{"compound": "orthorhombic AlIrY", "space_group": "No. 62", "method": "r²SCAN", "bulk resistivity times mean free path along the axis where the product is largest [×10⁻¹⁶ Ω m²]": 48.4}
{"compound": "tetragonal BiGaPd2Zr2", "space_group": "No. 122", "method": "r²SCAN", "mean atoms-in-molecules (AIM) charge on Zr [e]": 1.66, "mean atoms-in-molecules (AIM) charge on Pd [e]": -1.37, "mean atoms-in-molecules (AIM) charge on Ga [e]": -0.13, "mean atoms-in-molecules (AIM) charge on Bi [e]": -0.44}
{"compound": "tetragonal CuCaF4", "space_group": "No. 140", "method": "r²SCAN", "magnitude of e²qQ/h at the Cu site [MHz]": 76.2, "max. NQR freq. (Cu) [MHz]": 38.1, "principal component of the electric field gradient at the fluorine site [×10²¹ V/m²]": 8.13, "fluorine electric field gradient (EFG) asymmetry parameter": 0.39}
{"compound": "tetragonal Pd3RuLa2As4", "space_group": "No. 115", "method": "r²SCAN", "net spin moment [μB/atom]": 0.0}
{"compound": "orthorhombic ZnSiAsP", "space_group": "No. 24", "method": "r²SCAN", "electron effective mass along c [mₑ]": 0.28, "electron effective mass along b [mₑ]": 0.37, "me*[100] [mₑ]": 1.0}
{"compound": "monoclinic GaAgLa", "space_group": "No. 12", "method": "r²SCAN", "CIELAB lightness": 79, "a* coordinate in CIELAB color space": -1, "color parameter b*": 6, "C*ab": 6}
{"compound": "monoclinic BiIn2Au4", "space_group": "No. 15", "method": "r²SCAN", "mean atoms-in-molecules (AIM) charge on Au [e]": -0.53, "mean atoms-in-molecules (AIM) charge on In [e]": 0.77, "mean atoms-in-molecules (AIM) charge on Bi [e]": 0.57}
{"compound": "orthorhombic SnRh5Sc2", "space_group": "No. 55", "method": "r²SCAN", "electron occupation of the 5p subshell per tin atom": 2.8, "mean energy of the filled tin 5p states measured from the Fermi level [eV]": -3.63}